Computed values

We ran PBEsol on AgBi<sub>2</sub> in No. 63 and found that its wavenumber of the lowest-lying optical phonon at the Brillouin zone centre (negative if imaginary) is 42.28 cm-1. We ran r2SCAN on Sc3NbN4 in Pm-3m (on the lattice of HfSc3N4) and found that its wavenumber of the lowest-lying optical phonon at the Brillouin zone centre (negative if imaginary) is 209.9 cm-1. We ran r2SCAN on Cu<sub>2</sub>Al<sub>3</sub> in No. 164 and found that its wavenumber of the lowest-lying optical phonon at the Brillouin zone centre (negative if imaginary) is 129.7 cm-1. We ran PET-MAD-S 1.6 (machine-learned potential) on ordered Al<sub>0.75</sub>In<sub>0.25</sub>As in No. 215 (in the InGa<sub>3</sub>As<sub>4</sub> lattice) and found that its wavenumber of the lowest-lying optical phonon at the Brillouin zone centre (negative if imaginary) is 73.56 cm-1. When InSbSe<sub>2</sub>Te in No. 160 is calculated with PBEsol+D3, the wavenumber of the lowest-lying optical phonon at the Brillouin zone centre (negative if imaginary) is 61.42 cm-1. We ran SevenNet-0 (machine-learned potential) on YScCoNi in No. 26 (remark: doubtful: it relaxed to a cell whose proportions differ from the given one's by over 8%) and found that its wavenumber of the lowest-lying optical phonon at the Brillouin zone centre (negative if imaginary) is 67.01 cm-1. We ran MACE-MPA-0 (machine-learned potential) on Pt<sub>2</sub>IrIn in No. 123 and found that its wavenumber of the lowest-lying optical phonon at the Brillouin zone centre (negative if imaginary) is 77.60 cm-1. When LuF<sub>3</sub> in No. 164 is calculated with PBE+D3, the wavenumber of the lowest-lying optical phonon at the Brillouin zone centre (negative if imaginary) is 130.1 cm-1. We ran PBE on ordered Sr<sub>0.5</sub>Ca<sub>0.5</sub> in No. 123 and found that its wavenumber of the lowest-lying optical phonon at the Brillouin zone centre (negative if imaginary) is 107.6 cm-1. When MoCrSe<sub>6</sub> in No. 225 is calculated with PET-OMat-S (machine-learned potential), the wavenumber of the lowest-lying optical phonon at the Brillouin zone centre (negative if imaginary) is -181.7 cm-1. We ran PBE+D3(BJ) on Al<sub>2</sub>AsBi in No. 156 and found that its wavenumber of the lowest-lying optical phonon at the Brillouin zone centre (negative if imaginary) is 40.07 cm-1. We ran MACE-MPA-0 (machine-learned potential) on BaPbZr2O6 in Pmm2 and found that its wavenumber of the lowest-lying optical phonon at the Brillouin zone centre (negative if imaginary) is 41.01 cm-1. We ran MACE-MPA-0 (machine-learned potential) on ZrO2 in P42/nmc (+1.2% uniaxial strain along [001]) and found that its wavenumber of the lowest-lying optical phonon at the Brillouin zone centre (negative if imaginary) is -48.24 cm-1. We ran r2SCAN on Pt<sub>3</sub>Hg in No. 221 (+1.6% isotropic strain within the (111) plane) and found that its wavenumber of the lowest-lying optical phonon at the Brillouin zone centre (negative if imaginary) is 87.20 cm-1. We ran PET-OMAD-S (machine-learned potential) on Ca2CdSb in Amm2 and found that its wavenumber of the lowest-lying optical phonon at the Brillouin zone centre (negative if imaginary) is 67.09 cm-1. When SiC<sub>7</sub> in No. 215 (+1.6% isotropic strain within the (001) plane) is calculated with MEAM (force field), the wavenumber of the lowest-lying optical phonon at the Brillouin zone centre (negative if imaginary) is 507.1 cm-1. When beta-quartz GeO<sub>2</sub> is calculated with PBE, the wavenumber of the lowest-lying optical phonon at the Brillouin zone centre (negative if imaginary) is -115.0 cm-1. We ran PBE on KLaCr2O6 in P4/mmm (at 2 GPa) and found that its wavenumber of the lowest-lying optical phonon at the Brillouin zone centre (negative if imaginary) is 101.0 cm-1. We ran PET-MAD-S 1.6 (machine-learned potential) on SrZn<sub>2</sub>P<sub>2</sub> in No. 164 (+4.5% shear deformation between [11-20] and [0001]) and found that its wavenumber of the lowest-lying optical phonon at the Brillouin zone centre (negative if imaginary) is 91.99 cm-1. When ZrSiS in No. 129 ([100] axis strained uniaxially by +1.6%) is calculated with PBE (remark: doubtful: differences from other cells or methods may come from unequal k-meshes, smearings or other settings), the wavenumber of the lowest-lying optical phonon at the Brillouin zone centre (negative if imaginary) is 125.0 cm-1. When ordered Al<sub>1.5</sub>Ga<sub>0.5</sub>O<sub>3</sub> in No. 8 (+4.5% isotropic strain within the (010) plane) is calculated with r2SCAN, the wavenumber of the lowest-lying optical phonon at the Brillouin zone centre (negative if imaginary) is 150.8 cm-1. We ran PET-OMat-S (machine-learned potential) on a sheet of HfSSe and found that its wavenumber of the lowest-lying optical phonon at the Brillouin zone centre (negative if imaginary) is 90.56 cm-1. Experimentally, BaTiO3 (Pm-3m) has a refractive index of 2.4 (cubic perovskite, single crystal). Experimentally, BaTiO3 (P4mm) has an electronic permittivity of 5.8 (from n squared) and a size of the birefringence of 0.07 (single crystal). When cubic BaTiO<sub>3</sub> in No. 221 is calculated with PBE, the wavenumber of the lowest-lying optical phonon at the Brillouin zone centre (negative if imaginary) is -247.4 cm-1, the ε<sub>∞</sub> (isotropic average) is 6.782, the static refractive index n(0) averaged over directions is 2.604 and the refractive index difference n<sub>e</sub> − n<sub>o</sub> is 0.000. When GaTaC2 in P63mc is calculated with RPBE, the wavenumber of the lowest-lying optical phonon at the Brillouin zone centre (negative if imaginary) is 67.30 cm-1 and the ε<sub>∞</sub> (isotropic average) is 13.85. When LiBe<sub>2</sub>CdGe in No. 129 is calculated with PET-OMAD-S (machine-learned potential), the wavenumber of the lowest-lying optical phonon at the Brillouin zone centre (negative if imaginary) is 58.48 cm-1. When Ba2PbSnO6 in P4/mmm is calculated with SevenNet-l3i5 (machine-learned potential), the wavenumber of the lowest-lying optical phonon at the Brillouin zone centre (negative if imaginary) is 70.46 cm-1. We ran MACE-MPA-0+D3(BJ) (machine-learned potential) on AuI in No. 186 and found that its wavenumber of the lowest-lying optical phonon at the Brillouin zone centre (negative if imaginary) is 19.59 cm-1. We ran SevenNet-l3i5 (machine-learned potential) on NbSe<sub>2</sub>F in No. 19 and found that its wavenumber of the lowest-lying optical phonon at the Brillouin zone centre (negative if imaginary) is 31.81 cm-1. When cubic InP in No. 216 (+2.4% isotropic strain within the (001) plane) is calculated with Vashishta (force field), the wavenumber of the lowest-lying optical phonon at the Brillouin zone centre (negative if imaginary) is 300.6 cm-1. We ran MACE-MPA-0 (machine-learned potential) on Zr<sub>2</sub>TiVSi<sub>4</sub> in No. 25 and found that its wavenumber of the lowest-lying optical phonon at the Brillouin zone centre (negative if imaginary) is 60.33 cm-1. When Ge<sub>2</sub>Si in No. 225 (in the Ni<sub>2</sub>Si lattice) is calculated with LDA, the wavenumber of the lowest-lying optical phonon at the Brillouin zone centre (negative if imaginary) is 301.0 cm-1. We ran LDA on SnZnO<sub>2</sub> in No. 129 and found that its wavenumber of the lowest-lying optical phonon at the Brillouin zone centre (negative if imaginary) is -121.0 cm-1.